DD-PBE0 on r²SCAN geometries gives an extra W atom in amorphous TiO2 (charge +6, Fermi level at mid-gap, mean over cells' lowest sites) (remark: not checked against measurements; a learned potential made the glass) a solution energy (atomic W reference) of -13.87 eV.
RPBE//r²SCAN+rVV10 gives a neutral P atom on As's site in bare AlAs(110) (in-plane supercell area 1.36 nm²) (remark: r2SCAN+rVV10 missed its lab check) a segregation energy from the 6th layer to the outermost layer, negative when segregation is favoured of 0.22 eV, an energy change on moving the atom from the sixth layer to the second layer of 0.00 eV, a ΔE_seg from layer 6 to layer 3, negative when the atom prefers layer 3 of 0.04 eV and a ΔE(6→4), negative when favorable of 0.00 eV.
r2SCAN meta-GGA gives C on Si's site next to interstitial H in α-quartz SiO2 [P3221] (net spin 1 μB at charge 0 and 0 μB at charge -1, in a metastable form at charge 0) (remark: one charge is never the lowest (negative U); such barriers missed their lab check, and real ones can be far lower) a height of the crossing point above the initial-state minimum in the configuration coordinate diagram, electron capture at q = 0 of 0.00 eV, a Marcus barrier for electron capture in charge state 0 of 0.02 eV, a ΔE_b for hole capture, q = -1 (classical, from potential energy curves along the configuration coordinate) of 1.31 eV and a hole capture barrier from Marcus theory (initial charge state -1) of 0.16 eV.
rev-vdW-DF2 predicts that NH adsorbed on Al/Cu-terminated η2-CuAl(001) (axes b < c < a) (remark: this method missed its lab check) has a formation energy (reference species: NH3(g), H2(g)) of -0.33 eV.
rev-vdW-DF2 gives AlH2 adsorbed on Al/Cu-terminated θ-CuAl2(101) (remark: this method missed its lab check) a ΔE_form with Al(s) and H2(g) as reference states of -0.05 eV.
rev-vdW-DF2 gives CH3 adsorbed on (110)-oriented, Al/Rh-terminated RhAl after predeposition of 9.9 Al atoms per nm² (slab cell with a surface area of 1.01 nm²) a net QTAIM charge on the adsorbate of -0.73 e, a change in surface work function after adsorption of 0.05 eV and a wavenumber of the stiffest harmonic adsorbate mode of 3009 cm-1.
r²SCAN+rVV10 on rescaled rev-vdW-DF2 geometries gives Sb substituting for one Ru atom at a depth of 2.3 Å in Ru(10-11) (remark: the same calculation in rev-vdW-DF2 missed its lab check on pure metals) a ΔE_sub (Sb from SbH3(g) − 3/2 H2(g), Ru to Ru(s)) of -0.31 eV and a solute segregation energy (zero at the corresponding site 4.4 Å deep, negative where this site is more stable) of 0.23 eV.
r2SCAN meta-GGA predicts that the H_i–Y_Hf pair in ordered Hf0.5Zr0.5O2 [Pc] (chemically ordered alloy, most stable configuration at every charge state) (remark: the supercell may bias an open shell's anisotropy; not checked against measurements) has a slope of defect formation energy vs. (001) biaxial tensile strain, charge state +1, Fermi level at VBM of -146 meV/% and a linear coefficient of E_f(ε) for uniaxial stress in the [100] direction, ε > 0 in tension, charge state +1, ε_F at the VBM of -30 meV/%.
HSE06 ΔSCF gives an O atom (bonded to 3 Al at 1.77 to 1.92 Å; 4.6 Å from the defect's centre; 2.5 Å into the amorphous Al2O3 from the interface) at an O vacancy (charge +2; 0.1 Å into the amorphous Al2O3 from the interface) in a stack of amorphous HfO2 on amorphous Al2O3 (remark: atoms' shifts narrowly missed their lab check; one small model of the interface; includes a wider rearrangement of the stack; atoms move off their sites; a lower structure may be missing) a ΔBE (O 1s, same atom, with defect minus without) of 1.20 eV.
r2SCAN meta-GGA predicts that O at an interstitial site in amorphous In-Ga oxide (In:Ga = 1:5 at. ratio) (site hosting a peroxo group at defect charge 0, one O having Ga neighbors at 1.97 and 2.01 Å, its partner Ga at 1.95 Å and In at 2.23 Å) (remark: a learned potential made the glass; not checked against measurements, and a related check on crystals missed; the RPA puts such levels lower in energy; one site in one model) has a (2-/0) transition level below the conduction band of 0.98 eV.
LAK on r²SCAN geometries gives an O atom (bonded to 3 In and 1 Zn; 3.41 Å from the defect) at interstitial H (charge +1; as a hydroxyl; nearest metals Zn at 2.3 Å, Zn at 2.6 Å, In at 2.7 Å, Ga at 2.7 Å and Zn at 2.7 Å) in melt-quenched amorphous InGaZnO4 (quench rate 270 K/ps) (remark: such values missed their lab check; a learned potential made the glass) an electric quadrupole coupling constant C_Q of the O-17 nucleus of -1.55 MHz.
dielectric-dependent range-separated hybrid r²SCAN predicts that Cs adatom on a freestanding h-BN monolayer (remark: a further charge may be stable) has a favoured charge state q for E_F in the middle of the gap of 1 e, a highest thermodynamically stable charge state of 1 e and a lowest stable charge state of 0.00 e.
HSE06 ΔSCF predicts that a Si atom (bonded to 1 B at 2.08 Å and 3 Si at 2.38 to 2.46 Å; bonded to the added B; 1.6 Å into the Si from the Si/SiO2 interface at the channel's lower face) at a Si dangling bond (backed by two Si and one O) with B in place of the Si (charge 0; 1.0 Å into the Si from the Si/SiO2 interface at the channel's lower face) in a stack of La-doped HfO2/SiO2 on Si(001) (remark: atoms' shifts narrowly missed their lab check; one small model of the interface; the frozen core made Si's shifts 12% too large in test molecules) has a ΔBE (Si 2p, same atom, with defect minus without) of -0.04 eV.
HSE06 ΔSCF on r²SCAN+rVV10 geometries gives a C atom (bonded to 2 H, N and C; one of 4 alike) of intact adsorbed Hf(NEtMe)4 on bare, unpassivated (100) MgO (areal coverage of 0.71 per square nanometer) (remark: its lab check passed, but had no case like this) a C 1s core-level binding energy (CLBE, from the surface's pre-adsorption vacuum level, aligned to one measured peak) of 290.11 eV.
r²SCAN+rVV10 gives Mg-substituted polar orthorhombic HfO2 with Mg on 6.25% of cation sites and 3.12% of the O sites vacant to compensate it (ε_xx = ε_yy = +2% referred to the polar phase's (111) plane, this phase's own lowest-energy orientation, one SQS realization, Hf30Mg2O62) a mean atomic charge of Mg from Bader analysis of 1.76 e, a mean atomic charge of Hf from Bader analysis of 2.73 e and a mean atomic charge of O from Bader analysis of -1.38 e.
ωB97M-V/SMD//B3LYP-D4 predicts that Si(CH2NH2)(OH)2-OSiH3 in water (dash indicates the target bond, before onset of attack) has a Wiberg bond index (WBI) for the Si-O bond to the departing group of 0.72, an IAO charge on the central Si atom of 1.85 e, an IAO charge q(O) of the leaving atom of -1.02 e, a HOMO level of -9.323 eV and a LUMO eigenvalue (state may have diffuse character) of 0.763 eV.
HSE06 on r²SCAN geometries predicts that an O vacancy with one H 3.4 Å away (charge 0; as H on metal; the missing O was bonded to 3 Ga; the metals nearest to the vacant site are Ga at 2.2 Å, Ga at 2.4 Å, Ga at 2.6 Å, Ga at 3.1 Å and Ga at 3.3 Å) in Ga2O3 in the amorphous state (remark: not checked against measurements; a learned potential made the glass; this form is never the stable one in HSE06) has a square root of the second central moment of the full EPR spectrum due to In, Ga and H hyperfine interactions of 184.5 mT, a standard deviation of the full EPR spectrum due to In, Ga and H hyperfine splittings excluding the largest-contributing nucleus of 2.3 mT and an unpaired-spin participation ratio relative to the cell size (about 180 atoms) of 0.014.
r²SCAN + one-dimensional multiphonon theory with HSE06 coupling predicts that Ru on Ti's site in rutile TiO2 [P42/mnm] (net spin 2 μB at charge +2 and 3 μB at charge +1) (remark: depends on the cell's size; the host also self-traps holes; from an extrapolated curve; such values missed their lab check badly, and real capture can be far faster) has a hole capture cross-section σ_p at 300 K via direct multiphonon emission, defect charge q = +1 before capture of 6.6e-16 cm².
rev-vdW-DF2 gives CH3NH* dissociation to CH2NH* + H* at the (111) surface of platinum a length of the breaking C-H bond in the transition state of 1.45 Å, an absolute value of the transition-state imaginary frequency, frozen slab of 707 cm-1, a transition-state net Bader charge of the adsorbate of 0.06 e and a ΔE_ZPE‡ for the forward reaction of -0.17 eV.
HSE06 on r²SCAN geometries gives an In atom (bonded to 6 O; 2.69 Å from the defect) at interstitial H (charge +1; as a hydroxyl; nearest metals Ga at 2.3 Å, Ga at 2.6 Å, In at 2.7 Å, Zn at 3.2 Å and In at 3.2 Å) in a-InGaZnO (In:Ga:Zn = 4:1:1) (remark: such values missed their lab check, which had only other elements; a learned potential made the glass) a C_Q(¹¹⁵In) of 131 MHz.
r²SCAN+rVV10 predicts that 4H-SiC(11-20), originally bare, with an adsorbed HF density of 0.9 nm⁻² (1.07 nm² slab cell) (remark: this method missed its lab check on level shifts) has an E_vac(modified) − E_vac(unmodified), each relative to the potential deep in the slab of 0.04 eV.
HSE06 hybrid DFT gives the N_O–Mg_Zr pair in m-zirconia (charge 0, spin 1/2, on the O site with 3 Zr at a mean 2.09 Å, about C1 symmetry, nucleus: Zr with 6 O at 2.11 to 2.22 Å and 1 N at 2.24 Å, 2.24 Å from the atom with the most spin) a quadrupolar coupling constant of ⁹¹Zr of -22.6 MHz, a quadrupole asymmetry parameter of 0.79, a Voronoi spin population of the atom of -0.007 electrons, a s contribution to the site's PAW-sphere spin magnetisation of -0.003 electrons, an integrated p spin density inside the atomic PAW sphere of -0.001 electrons and a N_d↑ − N_d↓ in the atom's PAW sphere of -0.007 electrons.
PBE0-D3(BJ)//ωB97X-D3(BJ) predicts that the gas-phase protolysis GaF3 + H2O2 → Ga(OOH)F2 + HF has a 298 K reaction enthalpy of 26.9 kJ/mol.
HSE06 hybrid DFT gives interstitial H near the interface of SiO2 on GaN(1-100) (0.1 Å into the amorphous SiO2 from interface 1, bonded to 1 O at charge +1, bonded to 1 Si at charge -1) (remark: one site in one model; its depth differs with its charge; this method missed its lab check) a (+1/-1) charge transition level above the VBM of GaN of 2.97 eV, a trap depth below the GaN conduction band edge, +1/-1 transition of 0.24 eV, a thermodynamic charge-state transition energy (+1/-1) measured from the valence band top of amorphous SiO2 of 3.87 eV and a thermodynamic transition level (+1/-1), energy below the conduction band minimum of amorphous SiO2 of 3.61 eV.